First-principles data

A 2D sheet of hexagonal ordered In$_{0.5}$Ga$_{0.5}$Te [No. 186] (3-layer stack) was studied in HSE03 (remark: doubtful), where its ionization potential equals 4.91 eV. The (10-11) surface of lonsdaleite (C) [P63/mmc] (4.8 Å film, hydrogen-capped) was studied in GGA-PBE, where its ionization potential equals 3.94 eV. A (100)-oriented film of HfO$_2$ (hafnium oxide) (thickness of about 10 Å, with substitution of the outermost O by S) was studied in HSE06@PBE, where its ionization potential equals 7.24 eV. Within GGA-PBEsol, the (010) surface plane of monoclinic Cd3 S1 Se1 Te1 [No. 8] (film 4.3 angstroms in thickness) is found to have an ionization potential of 5.68 eV. Within PBE+D3(BJ), a sheet of MoSeTe [Cm] (2 layers) (remark: doubtful) is found to have an ionization potential of 4.16 eV. Within LDA, a 2D sheet of monoclinic S1 Se1 Sn1 [No. 6] (1 ML) is found to have an ionization potential of 6.33 eV. A sheet of MgSn5O6 [Pm] (2 layers) was studied in PBE+D3(BJ) (remark: doubtful), where its ionization potential equals 4.19 eV. Within HSE06@PBE, a 2D sheet of monoclinic ordered GaSe$_{0.75}$S$_{0.25}$ [No. 8] (2-layer stack) (remark: doubtful) is found to have an ionization potential of 5.88 eV. A 2D sheet of orthorhombic Br1 Ga1 S1 [No. 59] (2-layer stack) was studied in LDA, where its ionization potential equals 6.59 eV. A 2D sheet of monoclinic ordered Hf$_{0.5}$Zr$_{0.5}$S$_2$ [No. 12] (2-layer stack) was studied in PBE+D3(BJ), where its ionization potential equals 6.33 eV. Within GGA-PBE, the (110) surface plane of orthorhombic AgTaS$_3$ (silver tantalum sulfide) [No. 63] (film 6.6 angstroms in thickness) is found to have an ionization potential of 5.39 eV. The (11-20) surface plane of trigonal ordered In$_{0.25}$Ga$_{0.75}$P [No. 156] (film 9.9 angstroms in thickness) was studied in r²SCAN, where its ionization potential equals 5.59 eV. The (11-20) surface plane of rhombohedral ordered Ge$_{0.5}$Si$_{0.5}$C [No. 160] (slab thickness 4.7 Å, H-passivated) was studied in BLYP+D3, where its ionization potential equals 4.76 eV. The (11-20) surface of Li5NCl2 [R-3m] (3.6 Å film) was studied in r²SCAN, where its ionization potential equals 3.10 eV. A sheet of Li4OI2 [I4/mmm] (1 layer) was studied in PBEsol+D3(BJ), where its ionization potential equals 6.02 eV. Experiment gives GaN (P63mc) an ionisation energy of 7.5 eV (p-type; sum of electron affinity and band gap). Within vdW-DF-cx, the (10-10) surface plane of wurtzite GaN [No. 186] (film 5.5 angstroms in thickness) is found to have an ionization potential of 5.78 eV. The (11-20) surface of AlBN2 [P3m1] (7.1 Å film) was studied in HSE, where its ionization potential equals 5.75 eV. Within LAK, a 2D sheet of rhombohedral Bi1 Ge1 Sb1 Te4 [No. 160] (1 ML) (remark: doubtful) is found to have an ionization potential of 5.16 eV. Within GGA-PBEsol, the (010) surface plane of orthorhombic TlBiCl$_4$ (thallium bismuth chloride) [No. 65] (film 5.1 angstroms in thickness) is found to have an ionization potential of 6.56 eV. Within GGA-PBEsol, the (110) surface plane of diamond cubic Sn (slab thickness 11.6 Å, H-passivated) is found to have an ionization potential of 4.45 eV. The (100) surface of ZrHfO4 [I-4m2] (4.0 Å film) was studied in revPBE, where its ionization potential equals 7.07 eV. Within GGA-PBEsol, the (110) surface plane of tetragonal YScInN$_3$ (yttrium scandium indium nitride) [No. 107] (film 4.7 angstroms in thickness) is found to have an ionization potential of 3.61 eV. Within RPBE, the (010) surface plane of orthorhombic ordered In$_{0.2}$Ga$_{0.4}$Al$_{0.4}$As [No. 44] (film 4.0 angstroms in thickness) is found to have an ionization potential of 5.00 eV. Within GGA-PBE, the (11-20) surface of Al2PAs [R3m] (6.0 Å film) is found to have an ionization potential of 5.44 eV. Within vdW-DF-cx, the (10-10) surface plane of hexagonal ordered Mg$_{0.5}$Zn$_{0.5}$Se [No. 186] (film 7.1 angstroms in thickness) is found to have an ionization potential of 5.99 eV. When SiO2 (amorphous) is measured, the ionisation energy is 9.4 eV. Within PBE+D3, the (110) surface plane of stishovite (SiO$_2$) [No. 136] (film 11.9 angstroms in thickness) is found to have an ionization potential of 7.82 eV. The (100) surface plane of tetragonal Ag1 F1 Se1 Sr1 [No. 129] (film 10.5 angstroms in thickness) was studied in GGA-PBE, where its ionization potential equals 3.79 eV. The (100) surface of Ga3As2Sb [I-4m2] (4.2 Å film) was studied in GGA-PBE, where its ionization potential equals 4.90 eV. The (11-20) surface plane of trigonal ordered Cd$_{0.5}$Hg$_{0.5}$Se [No. 156] (film 4.4 angstroms in thickness) was studied in r2SCAN+D4, where its ionization potential equals 5.95 eV. The (100) surface plane of orthorhombic As2 In3 N1 [No. 44] (film 6.0 angstroms in thickness) was studied in WC, where its ionization potential equals 5.01 eV. Within PBE+D3(BJ), a 2D sheet of rhombohedral As1 Sb1 Se2 Te1 [No. 160] (2-layer stack) (remark: doubtful) is found to have an ionization potential of 5.20 eV. The (010) surface plane of monoclinic ordered In$_{0.5}$Ga$_{0.25}$Al$_{0.25}$N [No. 8] (film 5.0 angstroms in thickness) was studied in HSE06@PBE, where its ionization potential equals 6.06 eV.